DFT results

At the PET-OMat-S (machine-learned potential) level, Ti4InGeN2 (P-6m2, No. 187) shows a B_0 of 144 GPa.
At the PET-OMat-S (machine-learned potential) level, TiW2Ir (P42/mmc) shows a B_0 of 260 GPa.
According to r2SCAN, In2SnTe (I-42d) has a B_0 of 36 GPa.
At the PBEsol level, GeSi3O8 (Pmmm, No. 47) shows a B_0 of 278 GPa.
At the HSE06 level, Ga2AlAsSb2 (P3m1) shows a B_0 of 58 GPa.
At the PBEsol level, Ga3B4As7 (R3m, No. 160) shows a B_0 of 97 GPa.
According to PBEsol, TaMo2 (Cmcm) has a B_0 of 257 GPa.
At the MACE-MPA-0 (machine-learned potential) level, LaCu2Ga3 (P6/mmm) shows a B_0 of 82 GPa.
At the PBEsol level, AgCd2Ga (R3m, No. 160) shows a B_0 of 73 GPa.
At the PET-OMat-S (machine-learned potential) level, Nb3TiC2N2 (Pmm2) shows a B_0 of 267 GPa.
According to PBEsol, LaPdGa2Si (I4mm, No. 107) has a B_0 of 99 GPa.
According to PBEsol, Hf4CoP (I422) has a B_0 of 151 GPa.